First-principles data

ZrSe2 [P63mc] was studied in r²SCAN + spin-orbit coupling, where its valence-band spin splitting equals 0.00 meV and its energy separation of the spin-split conduction bands equals 0.00 meV. La2NiPd3Sn4 [P-4m2] was studied in r2SCAN, where its Re ε_r at 633 nm wavelength equals -4.8 and its optical dielectric constant (imaginary part, 633 nm) equals 13. Within r2SCAN, CrAsTe [Pca21] is found to have a Cr local moment of 2.99 μ_B, an As local moment of -0.16 μ_B and a Te local moment of -0.08 μ_B. La2MgNi3Sb4 [P-4m2] was studied in r2SCAN, where its modulus of the magnesium nuclear quadrupole coupling e²Qq/h equals 1.71 MHz and its maximum magnesium nuclear quadrupole resonance (NQR) frequency equals 0.513 MHz. Within r2SCAN, La2Rh3IrGe4 [P-4m2] is found to have a formation energy per atom of -0.94 eV atom⁻¹. Ba6NiPd2Au [R3] was studied in r2SCAN, where its Au 5d electron count per atom (filled states) equals 9.9 and its E_F-referenced center of mass of the occupied Au 5d partial DOS equals -4.70 eV. Within r2SCAN, CaCu2AlSi [Imm2] is found to have a CIE 1976 lightness of 76, a CIE 1976 a* coordinate of 1, a colour coordinate b* of 1 and a chroma C* of 1. ScMg12 [I4/mmm] was studied in r2SCAN, where its formation energy per atom equals 0.05 eV atom⁻¹.